Calculated properties

We ran MACE-MPA-0 (machine-learned potential) on NdScSi (space group I4/mmm) and found that its enthalpy of formation is -0.62 eV/atom. When Hf4N4AtBr3 (space group Fmm2) is calculated with r²SCAN+D3(BJ), the density is 7.547 g/cc, the mean nearest-neighbour (NN) spacing is 2.352 Å, the a is 7.204 Å, the b-axis lattice constant is 8.193 Å, the cell parameter along the c axis is 18.19 Å and the mean nearest-neighbour (NN) distance of astatine for a coordination number of 2 is 3.011 Å.